Computed values

HSE06-D3(BJ)//r2SCAN+rVV10 with a ωB97M-V cluster correction predicts that the reaction Ge2H6(g) → GeH3* + GeH3* (dissociative adsorption) at the two atoms of one dimer (bare Si and bare Si) on Si(001)-(2×1):Br surface, apart from the reacting sites (2.36 nm² surface cell) (remark: r2SCAN+rVV10 missed its lab check on barriers; a lower path may exist) has an activation barrier (from the adsorbed state) of 0.58 eV, a transition-state energy (relative to the separated reactants) of -0.26 eV, a reverse barrier of 2.41 eV and an overall barrier (largest rise from any state to a later one) of 0.58 eV.
optB88-vdW//r2SCAN+rVV10 predicts that the reaction OH* + Hacac → acac* + H2O (Hacac = acetylacetone (enol)) on OH-terminated amorphous SiO2 (4.1 OH nm⁻²) (1.45 nm² supercell) (remark: r2SCAN+rVV10 missed its lab check on barriers; a higher saddle may lie on the way; one patch of a glass that a learned potential made; the slab has a lower form) has an activation barrier (from the adsorbed state) of 1.50 eV and a transition-state energy (relative to the separated reactants) of 0.18 eV.
ωB97M-V//r2SCAN+rVV10 predicts that the reaction SiH3(g) + H* → SiH4(g) (abstraction by a radical) at a surface Si atom at a step's edge on H-covered 4H-SiC(000-1) with bilayer steps (2.62 nm² cell) (remark: r2SCAN+rVV10 missed its lab check on barriers; a barrierless path may exist) has an activation barrier (from the adsorbed state) of 0.31 eV, a transition-state energy (relative to the separated reactants) of 0.07 eV, a reverse barrier (from the adsorbed products) of 0.33 eV and an overall barrier (largest rise from any state to a later one, desorption included) of 0.31 eV.
rev-vdW-DF2//r2SCAN+rVV10 gives the etch step (*Ge)SiCl3 → *GeCl + SiCl2(g) (SiCl2 leaving; once the site has reacted with 2 HCl) on chlorine-passivated Si0.5Ge0.5(100)-2×1 surface with a single Cl bonded to every dimer atom (reactant geometry at the Si center: r(Si-Cl) = 2.03, 2.03, 2.04 Å, r(Si-Ge) = 2.43 Å, the 2.03 and 2.43 Å bonds both dissociate, in-plane cell area 1.22 nm²) (remark: r2SCAN+rVV10 missed its lab check on barriers; includes the strain of a crowded layer; one random arrangement of the alloy) an activation barrier of 1.63 eV.
optB88-vdW//r2SCAN+rVV10 gives the reaction Hf(MeCp)2Me2 → Hf(MeCp)Me2* + MeCp* (Hf(MeCp)2Me2 = dimethylbis(methylcyclopentadienyl)hafnium) on bare Pt(111) surface (1.07 nm² supercell) (remark: r2SCAN+rVV10 missed its lab check on barriers; a higher saddle may lie on the way; a lower, reacted state exists; crowded by its periodic images; its electronic state is in doubt; the saddle may be that of another motion) an activation barrier (from the adsorbed state) of 0.12 eV.
ωB97M-V//r2SCAN+rVV10 gives the reaction N-WCl4* + NH3 → N-WCl3(NH2)* + HCl (co-reactant's ligand exchange; following N-H* + WCl5 → N-WCl4* + HCl; the grafted W is bonded to one N of the surface; one surface proton has also moved) on NH2/NH-terminated β-Si3N4(0001) (6.0 NH2 nm⁻², 6.0 NH nm⁻²) (1.50 nm² surface cell) (remark: r2SCAN+rVV10 missed its lab check on barriers) an activation barrier (from the adsorbed state) of 1.28 eV, a transition-state energy (relative to the separated reactants) of 0.27 eV, a reverse barrier (from an intermediate) of 0.62 eV and an overall barrier (largest rise from any state to a later one, desorption included) of 1.74 eV.
HSE06-D3(BJ)//r2SCAN+rVV10 predicts that the reaction SiH4(g) → SiH3* + H* (dissociative adsorption; SiH3 goes to the Si atom and H to the Ga atom) at the two atoms of one dimer (bare Si and bare Ga) on adsorbate-free Si(001)-(2×1) (2.36 nm² surface cell) (remark: r2SCAN+rVV10 missed its lab check on barriers; a lower path may exist) has an activation barrier (from the adsorbed state) of 0.79 eV, a transition-state energy (relative to the separated reactants) of 0.22 eV, a reverse barrier of 1.62 eV and an overall barrier (largest rise from any state to a later one) of 0.79 eV.
HSE06-D3(BJ)//r2SCAN+rVV10 predicts that the reaction MoCl5 → MoCl4* + Cl* at a full inhibitor layer of acetic acid (bound by AcOH + OH* → C2H3O2* + H2O; 5.7 per nm²) on wurtzite-structure (B4) CoO(0001) with 5.7 bridging OH per nm², standing in for the native oxide of cobalt (1.40 nm² supercell) (remark: not checked against measurements; a higher saddle may lie on the way; from a constrained structure, not a true saddle; its electronic state is in doubt; the adsorbed precursor is ionized, so this holds only at about one per cell; the constraint may raise the top) has an activation barrier (from the adsorbed state) of 2.83 eV.
r2SCAN+rVV10 predicts that the reaction (O)2Hf(C5H5)(NMe2)* + H2O → (O)2Hf(C5H5)(OH)* + HNMe2 (co-reactant's ligand exchange; following O-H* + HfCp(NMe2)3 → O-Hf(C5H5)(NMe2)2* + HNMe2 and then O-H* + O-Hf(C5H5)(NMe2)2* → (O)2Hf(C5H5)(NMe2)* + HNMe2; the grafted Hf is bonded to three O of the surface) on monoclinic HfO2(-111) with hydroxyl coverages of 2.3 OH/nm² (terminal) and 2.3 OH/nm² (bridging) (1.31 nm² surface cell) (remark: this method missed its lab check on barriers; the barrier may be largely the molecule's release from another site) has an activation barrier (from the adsorbed state) of 0.87 eV, a transition-state energy (relative to the separated reactants) of -0.42 eV, a reverse barrier (from the adsorbed products) of 1.45 eV and an overall barrier (largest rise from any state to a later one, desorption included) of 1.29 eV.
rev-vdW-DF2//r2SCAN+rVV10 predicts that the ligand transfer F* + HCOOH → HCOO* + HF, which hands HCOO to a top Al atom (originally bonded to 5 F) on α-AlF3(01-12), 5c site (1.92 nm² surface cell) (remark: r2SCAN+rVV10 missed its lab check on barriers; a lower path may exist) has an activation barrier (from the adsorbed state) of 1.66 eV, a transition-state energy (relative to the separated reactants) of -0.23 eV and a reverse barrier (from the adsorbed products) of 1.57 eV.
optB88-vdW//r2SCAN+rVV10 predicts that the reaction O-H* + RuO4 → O-RuO3(OH)* on amorphous Al2O3 with 7.2 OH per nm² (1.11 nm² cell) (remark: r2SCAN+rVV10 missed its lab check on barriers; includes a surface proton's move; one patch of a glass that a learned potential made; other bonds change too; the slab has a lower form) has an activation barrier (from the adsorbed state) of 1.28 eV.
ωB97M-V//r2SCAN+rVV10 gives the reaction SiH4(g) + H* → SiH3* + H2(g) (exchange with a surface group; the molecule's Si atom gives one of its own H atoms to the leaving group, and takes the surface's) at a surface Ga atom on H-covered GaN(0001) (H on three top atoms in four, 1.05 nm² cell) (remark: not checked against measurements; the saddle covers only part of the step) an activation barrier (from the adsorbed state) of 1.40 eV, a transition-state energy (relative to the separated reactants) of 0.76 eV and a reverse barrier (from the adsorbed products) of 1.18 eV.